SevenNet-0 (machine-learned potential) predicts that Ga$_{5}$P$_{2}$AsSb$_{2}$ [Cm] (remark: without LO-TO splitting) has a highest-frequency Γ mode without LO–TO splitting of 316 cm⁻¹.
r2SCAN+D3(BJ) gives In4PAs3 [Pmm2] (+2.4% biaxial strain in the (001) plane) (remark: doubtful: the gap is so narrow that the bands may be crossed or inverted) a calculated lowest direct bandgap of 0.081 eV.
DFT-PBE gives MgZnO2 [P4/nmm] a V/N of 9.9 Å³/atom.
DFT-PBEsol gives TlAsI4 [Cmmm] (on the lattice of TlSbI4) a calculated lowest direct bandgap of 0.611 eV.
GW (G0W0 from PBE) predicts that wurtzite GaAs [P63mc] (+0.75% biaxial strain in the (0001) plane) has a calculated lowest direct bandgap of 1.091 eV. In experiments on unstrained GaAs (F-43m), the band gap is 1.42 eV (300 K).
DFT-PBEsol predicts that Au$_{8}$S [Immm] has a density of states within about 0.2 eV of the Fermi energy of 0.333 states/eV per atom.
DFT (LDA) predicts that gray tin (Sn) has a density of states within about 0.2 eV of the Fermi energy of 0.064 states/eV per atom, a Hill shear modulus of 23.02 GPa, a modulus of elasticity (Hill average) of 59.08 GPa, a second-order elastic constant C$_{11}$ of 67.00 GPa, a second-order elastic constant C$_{12}$ of 34.73 GPa and a second-order elastic constant C$_{44}$ of 29.20 GPa. Measurements on it find a C11 of 69 GPa (semiconducting form), a C12 of 29.3 GPa (semiconducting form) and a C44 of 36.2 GPa (gray tin). Measurements on Sn (tetragonal, I41/amd) find a shear modulus of 18.4 GPa. Measurements on Sn (β, I41/amd) find a Young's modulus of 49.9 GPa (293 K).
PET-OMat-S (machine-learned potential) predicts that Ti$_{3}$Cu$_{3}$Ga$_{2}$B [Amm2] (remark: without LO-TO splitting) has a highest-frequency Γ mode without LO–TO splitting of 495 cm⁻¹.
WC predicts that NbAl [I4$_{1}$/amd] has a calculated bandgap energy of 0.00 eV.
DFT-PBE predicts that CaCNi$_{3}$ [Pm-3m] has a formation energy from the elements of -0.04 eV atom⁻¹.
hybrid DFT (HSE06) gives SrHgF3 [R3c] a calculated bandgap energy of 0.00 eV.
PBE+D3 gives Ga$_{3}$AlN$_{4}$ [Pm] (-3% (001) biaxial strain) a V/N of 11.0 Å³/atom.